DFT results

An O atom (bonded to 3 Ga; 3.43 Å from the defect) at interstitial H (charge -1; as H on metal; nearest metals Ga at 1.6 Å, Ga at 2.4 Å, Ga at 2.9 Å, Ga at 3.0 Å and Zn at 3.1 Å) in Ga-Zn-O in the amorphous phase (Ga:Zn at. ratio 5:1) was studied in DFT (r2SCAN) (remark: not checked against measurements; a learned potential made the glass; usually not the lowest form at this charge; without the cell's charged background, about 0.2 eV higher per unit of positive charge; with the core hole its sign may differ), where its initial-state O 1s binding-energy shift (relative to its element's mean in the defect-free film) equals 0.73 eV and its initial-state O 1s binding-energy shift (relative to the same atom without the defect) equals -0.08 eV.

the gas-phase dissociative ionization e⁻ + MoCp2Br → MoCp2 + Br⁺ + 2 e⁻ was studied in B2GP-PLYP-D3(BJ)//ωB97X-D3(BJ) (remark: not checked against measurements), where its thermochemical threshold energy at 0 K equals 14.82 eV.

Within r2SCAN + spin-orbit coupling, B2 IrGa (r2SCAN structure) is found to have a product ρλ of resistivity and mean free path (constant mean free path) of 18.5 ×10⁻¹⁶ Ω m².

The reaction O-[C5H13O2Si]* + MoF6 → O-MoF5* + [C5H13O2Si]F at a full inhibitor layer of trimethoxy(propyl)silane (bound by Si(nPr)(OMe)3 + H* → SiC5H13O2* + CH4O; 2.8 per nm²) on amorphous SiO2 with 4.1 OH per nm² (1.45 nm² cell, gas at 10 Pa) was studied in transition-state theory on rev-vdW-DF2//r2SCAN+rVV10 (remark: not checked against measurements; an unconfirmed saddle; one patch of a glass that a learned potential made; the slab has a lower form; with estimated vibrations), where its log10 of the net rate per site in s⁻¹, ignoring competing reactions (250 °C) equals -12.7, its log10 of the net rate per site in s⁻¹, ignoring competing reactions (400 °C) equals -9.7 and its log10 of the net rate per site in s⁻¹, ignoring competing reactions (550 °C) equals -7.7.